Simulation summary

crystal	symmetry	method	volume [Å³ per atom]
N3Cl	Cmc2_1	HSE06+D3	18.1
Hf2CO2	P6_3/mmc	r2SCAN+rVV10	11.9
SiTeS4	P21/c	r2SCAN+rVV10	24.4
TcMo5SrK9O24	P1	DFT-HSE06	20.4
GeAs2Se5	C2	r2SCAN+rVV10	26.3
Be2CON2	Cmc2_1	r2SCAN+rVV10	6.3
Ga5Ge2Bi	P1	DFT-r2SCAN	23.8
Mn3Li8Si4O15	Cm	r2SCAN+U	10.6
Sr2LuMn2FeO9	P21/c	r2SCAN+U	11.1
ScNb3C3	P42/mnm	DFT-r2SCAN	13.2
Ni3IrO6	R3	DFT-HSE06	10.0
CoFe3Lu2Si4	C222	DFT-r2SCAN	14.6